{"compound": "an isolated pair of neutral Ga and Au atoms", "system": "lowest electronic state found, the interaction energy over the bare nuclei's repulsion", "method": "scalar-relativistic r²SCAN", "remark": "not checked against measurements", "screening function of the repulsive pair potential at 0.35 Å": 0.0842, "screening function of the repulsive pair potential at 0.4 Å": 0.0658, "screening function of the repulsive pair potential at 0.45 Å": 0.0523, "screening function of the repulsive pair potential at 0.5 Å": 0.0417, "screening function of the repulsive pair potential at 0.6 Å": 0.0262, "screening function of the repulsive pair potential at 0.7 Å": 0.0170}
{"compound": "single gas-phase pair of neutral Xe and Tl atoms", "system": "lowest-lying state found, central collision (b = 0), energy in the centre-of-mass frame", "method": "scalar-relativistic MP2", "remark": "not checked against measurements; less sure, as one determinant describes the pair poorly", "turning-point distance for a collision energy of 1000 eV [angstrom]": 0.790}
{"compound": "formation of Hf(SiH₂F)F₃ from HfF₄ and SiH₂ via gas-phase insertion", "method": "ωB97M-V//ωB97X-D3(BJ)", "κ_Eckart (highest TS, 100 °C)": 1, "κ_Eckart (highest TS, 200 °C)": 1, "κ_Eckart (highest TS, 300 °C)": 1, "κ_Eckart (highest TS, 400 °C)": 1}
{"compound": "gas-phase reaction Co(EtCp)2 + H2O → Co(EtCp)(OH) + EtCpH", "method": "r²SCAN-D4//PBE0-D3(BJ)", "remark": "not checked against measurements; a ground state's spin is unsure", "enthalpy change of the reaction at 298 K [kJ/mol]": 136.2}
{"compound": "amorphous multicomponent oxide with In, Ga and Zn cations in a mole ratio of 5:1:3", "system": "O atom (bonded to 3 In; 3.05 Å from the defect) at an O vacancy holding one H (charge +1; as H on metal; the missing O was bonded to 3 In and 1 Zn; nearest metals In at 1.9 Å, In at 2.5 Å, In at 2.5 Å, Zn at 2.6 Å and In at 3.3 Å)", "method": "HSE06 on r²SCAN geometries", "remark": "such values missed their lab check; a learned potential made the glass; includes a lasting rearrangement of the glass", "¹⁷O quadrupole coupling C_Q (eQV_zz/h) [MHz]": 5.00}
{"compound": "I⁻ production by DEA to gas-phase TaCl₂I with TaCl₂ as the neutral fragment", "method": "CCSD(T)//ωB97X-D3(BJ)", "remark": "not checked against measurements; a ground state's spin is unsure", "thermodynamic threshold (T = 0 K) [eV]": 0.29}
{"compound": "ferroelectric t-BaTiO₃(001) (P4mm) between (001)-oriented aluminum plates with no voltage across them", "system": "17 cation planes thick, ending in TiO2, fcc Al strained to fit the film, abrupt single-domain model", "method": "TASK on r²SCAN+rVV10 geometries", "remark": "the same calculation in r2SCAN+rVV10 missed its lab check; carriers spilled into the film in r2SCAN+rVV10, so barriers and fields reflect a pinned band edge, not the interface; includes any change in the interface's bonding", "change in electron Schottky barrier height on polarization reversal (P away from minus toward the electrode) [eV]": 0.00}
{"compound": "rutile SnO₂", "system": "nickel-for-tin substitution", "method": "HSE06", "remark": "a charge may not be stable; this method missed its lab check", "highest stable charge q [e]": 2}
{"compound": "the aqueous conversion of [Ta(O2)(OH)4(H2O)]⁻ (distorted pentagonal bipyramidal, singlet, ligand bound by 2 O) to [Ta(O2)(OH)4]⁻ (trigonal prismatic, singlet, ligand bound by 2 O)", "system": "balanced by liquid water; ligand, in any protonation state: peroxide", "method": "LC-ωPBE-D3(BJ)/SMD//B3LYP-D4 with no outer waters", "remark": "not checked against measurements", "change in standard Gibbs free energy at 25 °C [kJ/mol]": -6.0}
{"compound": "In-doped Rh(100) (one substitutional dopant, site 3.7 Å below the surface)", "method": "r²SCAN+rVV10 on rescaled rev-vdW-DF2 geometries", "remark": "the same calculation in rev-vdW-DF2 missed its lab check on pure metals", "energy change on replacing one rhodium atom with indium drawn from gaseous InH₃ less 3/2 H₂, the removed atom going to solid rhodium [eV]": -2.39}
{"compound": "vapor-phase conversion of Ru(C₆H₆) into RuH(C₆H₆)I via HI oxidative addition", "method": "ωB97M-V//ωB97X-D3(BJ) (ωB97X-V for some structures)", "remark": "this method missed its lab check on transition metals' reaction enthalpies", "ΔH of reaction at 298 K [kJ/mol]": -248.9, "Gibbs free energy of reaction at 100 °C and 1 bar [kJ/mol]": -197.6, "Gibbs free energy of reaction at 200 °C and 1 bar [kJ/mol]": -183.1, "Gibbs free energy of reaction at 300 °C and 1 bar [kJ/mol]": -168.6, "Gibbs free energy of reaction at 400 °C and 1 bar [kJ/mol]": -154.1}
{"compound": "gaseous BH3(py)", "system": "name: trihydrido(pyridine)boron", "method": "B2GP-PLYP-D3(BJ)//ωB97X-D3(BJ)", "remark": "not checked against measurements", "vertical ionization potential [eV]": 9.64, "AIE [eV]": 8.40, "vertical EA [eV]": 0.10, "adiabatic electron affinity (AEA) [eV]": 0.41, "anion VDE [eV]": 0.50}
{"compound": "clean NiAl(110) surface", "system": "C atom (bonded to 3 H and Al; one of 2 alike) of intact adsorbed AlHMe2, areal coverage of 1.08 per square nanometer", "method": "RPBE ΔSCF on r²SCAN+rVV10 geometries", "remark": "not checked against measurements; partly dissociated, with a bond stretched by over 18%", "core-level C 1s binding-energy shift (relative to C bonded to 3 H and Al in gaseous AlHMe2, after adding the adsorbate-free surface's work function) [eV]": -2.01}
{"compound": "first-formed intermediate in the aqueous reaction of HF₂⁻ with the SiO₂ model cluster Si(OH)₃-OSiH₃ that breaks the silicon–oxygen bond", "system": "2 further explicit waters, etchant at 1 mol/L, associative path; at this point: adduct", "method": "B3LYP-D4/C-PCM", "Si(central)–O(leaving) bond length [angstrom]": 1.673, "internuclear separation R(Si–F) of the new bond [angstrom]": 1.761, "angle between the newly bound group and the leaving group at the reaction center [deg]": 90}
{"compound": "amorphous ternary oxide containing indium and gallium in a mole ratio of 1 to 1", "system": "O atom (bonded to 2 In and 1 Ga; 2.91 Å from the defect) at an O vacancy holding two H (charge 0; as two H on metals; the missing O was bonded to 1 In and 2 Ga; nearest metals Ga at 1.9 Å, Ga at 2.0 Å, In at 2.2 Å, In at 3.5 Å and Ga at 3.7 Å)", "method": "r2SCAN", "remark": "such values missed their lab check; a learned potential made the glass", "¹⁷O quadrupole coupling C_Q (eQV_zz/h) [MHz]": 3.76, "EFG asymmetry parameter η": 0.07}
{"compound": "beta-Si₃N₄ (0001) surface bearing 6.0 NH₂ and 6.0 NH per nm²", "system": "etch step (*N)2SiF2 + H(g) → (*N)SiHF2 + *N• (H• breaking the Si-N back bond, from the Si side; once the site has reacted with 1 HF; the site also has a dative bond to *NH2), simulation cell with a 1.50 nm² cross-section parallel to the surface", "method": "r²SCAN+rVV10", "remark": "not checked against measurements", "E_ads before reaction (negative = bound) [eV]": -0.16, "product energy with respect to the separated reactants [eV]": 0.25}
{"compound": "HfO₂ in space group Pca2₁ (No. 29)", "system": "(111) film, biaxial in-plane strain of +3%", "method": "r²SCAN+rVV10", "mass per unit volume [g/cm3]": 10.198, "effective frequency of the polar phonons [cm⁻¹]": 272}
{"compound": "an O vacancy with added H near the interface of amorphous HfO2 on amorphous InGa3Zn2O8", "system": "0.7 Å into the amorphous InGa3Zn2O8 from interface 1", "method": "HSE06", "remark": "one site in one model; a nearby site is lower; a lower state of another sort isn't counted; a lower structure may be missing; the passivant doesn't stay bonded at the defect; its depth differs with its charge; not checked against measurements", "passivation reaction energy referenced to H₂ molecules, with the Fermi level at mid-gap of amorphous InGa₃Zn₂O₈ (negative = exothermic) [eV]": -2.23}
{"compound": "gas-phase dissociative ionization e⁻ + BMe2(OtBu) → BMe2⁺ + OtBu + 2 e⁻", "method": "PBE0-D3(BJ)//ωB97X-D3(BJ)", "remark": "not checked against measurements", "thermodynamic threshold (T = 0 K) [eV]": 11.62}
{"compound": "the gas-phase ion-pair formation e⁻ + Sn(SH)2 → Sn(SH)⁺ + SH⁻ + e⁻", "method": "ωB97M-V//ωB97X-D3(BJ)", "remark": "not checked against measurements", "thermodynamic threshold (T = 0 K) [eV]": 7.82}
{"compound": "wurtzite GaN", "space_group": "P6₃mc", "system": "nitrogen vacancy adjacent to a boron-for-gallium substitution, charge +1, atom: Ga with 3 N at 1.95 to 1.96 Å, 1.8 Å from the defect", "method": "r²SCAN ΔSCF", "remark": "such values missed their lab check, which had only other elements", "ΔE_B(Ga 2p) relative to the perfect crystal [eV]": 0.39, "initial-state Ga 2p binding-energy shift with respect to the pristine crystal [eV]": 0.74, "final-state contribution to the Ga 2p core-level shift relative to the perfect crystal [eV]": -0.35}
{"compound": "bare Cu(111)", "system": "ordered monolayer of the phosphonic acid C12H27O3P (R-PO(OH)2 → RPO3* + H2, R = dodecyl), 5.21 molecules per nm², 2 per cell", "method": "BEEF-vdW on rev-vdW-DF2 geometries", "remark": "not checked against measurements; includes a rearrangement of the surface; without spin, though the layer may be magnetic", "reaction energy per molecule relative to the uncoated surface and gas-phase molecules (negative = favorable) [eV]": -0.50}
{"compound": "pristine Pt(111)", "system": "reaction MoCl5 → MoCl4* + Cl* at a full inhibitor layer of 3-hexyne (bound by hexyne → C6H9* + ½ H2; 3.0 per nm²), 1.67 nm² supercell, gas pressure 10 Pa", "method": "transition-state theory on r²SCAN+rVV10", "remark": "not checked against measurements; a surface atom is drawn up, over an unknown barrier; an unconfirmed saddle; each molecule is taken to wait as the bound ion; with estimated vibrations", "log10(k_−1/s⁻¹) for the reverse step at 400 °C": 9.9}
{"compound": "amorphous In-Ga-Zn oxide (In:Ga:Zn = 1:3:6)", "system": "O atom (bonded to 1 Ga and 2 Zn at 1.79 to 1.95 Å), defect-free, quenched sample 1", "method": "r2SCAN", "remark": "such values missed their lab check; a learned potential made the glass", "¹⁷O quadrupole coupling C_Q (eQV_zz/h) [MHz]": 5.36, "EFG asymmetry parameter η": 0.40}